formula & case & functional & remark & energy relative to the wurtzite phase [meV per formula unit] \\
\hline
sphalerite-type Al$_{0.67}$Sc$_{0.33}$N with B occupying 2.08% of the cation sublattice & stress-free, one quasi-random Al31Sc16BN48 cell & r2SCAN & not checked against measurements & 109.8 \\